Simulation summary

Q: What does r²SCAN+rVV10 give for CHF3 adsorbed on Si(111), with one Cl on each top Si atom (coverage 0.87 per nm², intact)?
A: The closest nonbonded contact between adsorbate H and surface Cl is 2.89 Å, the largest Δd(C-F) on adsorption is 0.002 Å and the largest Δd(C-H) on adsorption is 0.000 Å.